| crystal | symmetry | functional | electronic dielectric permittivity εel (r2SCAN meta-GGA) | experiment |
|---|---|---|---|---|
| hexagonal CaHSI | P6_3mc | r2SCAN | 3.49 | - |
| orthorhombic ZnAl2Se4 | Amm2 | r2SCAN | 5.75 | - |
| tetragonal Tl2CdHfSe4 | I-42m | r2SCAN | 7.91 | - |
| ZnO | - | r2SCAN | 4.37 | electronic permittivity 3.75 (wurtzite) |
| tetragonal Cs2SnI2Br4 | I4/mmm | r2SCAN | 3.73 | - |
| Cs3BiBr6 | I4/m | r2SCAN | 3.04 | - |
| CsPO3 | P212121 | r2SCAN | 2.47 | - |
| tetragonal SiO2 | I-42d | r2SCAN | 2.13 | SiO2 (amorphous): electronic permittivity 2.13 (293 K, square of refractive index) |
| WMo2Se6 | P-62m | r2SCAN | 10.82 | - |
| orthorhombic Ca3LaSbTe3 | Pmma | r2SCAN | 7.86 | - |
| tetragonal Cs2CdPdCl6 | I4/mmm | r2SCAN | 4.67 | - |
| hexagonal LuAuO2 | P6_3/mmc | r2SCAN | 5.44 | - |